Calculated properties

transition-state theory on optB88-vdW//r2SCAN+rVV10 predicts that tetraisopropoxohafnium adsorbed on a full inhibitor layer of aniline (bound by aniline + OH* → C6H6N* + H2O; 4.2 per nm²), less one molecule per cell, on amorphous HfO2 with 6.7 OH per nm² (1.19 nm² cell) (remark: not checked against measurements; crowded by its periodic images; one patch of a glass that a learned potential made; with estimated vibrations) has an Arrhenius activation energy for molecular desorption (250 °C) of 1.30 eV, a base-10 logarithm of the rate constant for desorption of the intact molecule in s⁻¹ at 150 °C of 4.4, a base-10 logarithm of the rate constant for desorption of the intact molecule in s⁻¹ at 250 °C of 7.3 and a base-10 logarithm of the rate constant for desorption of the intact molecule in s⁻¹ at 350 °C of 9.3.
transition-state theory on optB88-vdW//r2SCAN+rVV10 gives tris(acetylacetonato)ruthenium adsorbed on a full inhibitor layer of bis(dimethylamino)dimethylsilane (bound by SiMe2(NMe2)2 → SiC6H17N2* + ½ H2; 1.9 per nm²) on bare Ru(0001) (1.57 nm² cell) (remark: not checked against measurements; with estimated vibrations) an Arrhenius activation energy for molecular desorption (250 °C) of 1.31 eV, a base-10 logarithm of the rate constant for desorption of the intact molecule in s⁻¹ at 150 °C of 3.9, a base-10 logarithm of the rate constant for desorption of the intact molecule in s⁻¹ at 250 °C of 6.9 and a base-10 logarithm of the rate constant for desorption of the intact molecule in s⁻¹ at 350 °C of 9.0.
transition-state theory on r2SCAN+rVV10 gives H2 adsorbed on a full inhibitor layer of pivalic acid (bound by tBuCOOH → C5H9O2* + ½ H2; 3.9 per nm²) on clean TiN(100) surface (1.78 nm² cell) (remark: this method missed its lab check on layers' densities and losses; the reference surface relaxed to a lower form) an Arrhenius activation energy for molecular desorption (250 °C) of 0.11 eV, a lg(A/s⁻¹) for desorption of the undissociated molecule, T = 250 °C of 14.1, a base-10 logarithm of the rate constant for desorption of the intact molecule in s⁻¹ at 150 °C of 12.8 and a base-10 logarithm of the rate constant for desorption of the intact molecule in s⁻¹ at 250 °C of 13.0.
transition-state theory on optB88-vdW//r2SCAN+rVV10 predicts that methoxo(methyl)bis(methylcyclopentadienyl)hafnium adsorbed on a-SiO₂ in the dried state (surface concentration of free OH: 1.4/nm²) with Si sites that are strained and exposed (1.45 nm² cell) (remark: not checked against measurements; one patch of a glass that a learned potential made; the slab has a lower form) has an Arrhenius activation energy for molecular desorption (250 °C) of 2.09 eV, a base-10 logarithm of the rate constant for desorption of the intact molecule in s⁻¹ at 150 °C of -3.1, a base-10 logarithm of the rate constant for desorption of the intact molecule in s⁻¹ at 250 °C of 1.7, a base-10 logarithm of the rate constant for desorption of the intact molecule in s⁻¹ at 350 °C of 4.9 and a base-10 logarithm of the rate constant for desorption of the intact molecule in s⁻¹ at 450 °C of 7.2.
transition-state theory on rev-vdW-DF2//r2SCAN+rVV10 predicts that methoxo(methyl)bis(methylcyclopentadienyl)hafnium adsorbed on a full inhibitor layer of aniline (bound by aniline → C6H6N* + ½ H2; 2.7 per nm²) on bare W(110) (1.48 nm² cell) (remark: not checked against measurements; with estimated vibrations) has an Arrhenius activation energy for molecular desorption (250 °C) of 0.74 eV, a base-10 logarithm of the rate constant for desorption of the intact molecule in s⁻¹ at 150 °C of 9.9, a base-10 logarithm of the rate constant for desorption of the intact molecule in s⁻¹ at 250 °C of 11.6 and a base-10 logarithm of the rate constant for desorption of the intact molecule in s⁻¹ at 350 °C of 12.7.
transition-state theory on rev-vdW-DF2//r2SCAN+rVV10 gives bis(ethylcyclopentadienyl)ruthenium adsorbed on amorphous Al₂O₃ slab terminated by 7.2 F per nm² (1.11 nm² cell) (remark: not checked against measurements; one patch of a glass that a learned potential made; the slab has a lower form) an Arrhenius activation energy for molecular desorption (250 °C) of 1.03 eV, a base-10 logarithm of the rate constant for desorption of the intact molecule in s⁻¹ at 150 °C of 5.4, a base-10 logarithm of the rate constant for desorption of the intact molecule in s⁻¹ at 250 °C of 7.7, a base-10 logarithm of the rate constant for desorption of the intact molecule in s⁻¹ at 350 °C of 9.3 and a base-10 logarithm of the rate constant for desorption of the intact molecule in s⁻¹ at 450 °C of 10.4.